We ran r2SCAN+rVV10 on Ba replacing Sb in antimonselite (Sb₂Se₃) (4c site, 6-fold coordinated by selenium, average site–Se distance 2.95 Å) and found that its Bader charge of the Ba atom (defect charge +1) is 1.42 e and its Bader charge of the Ba atom (defect charge -1) is 1.42 e.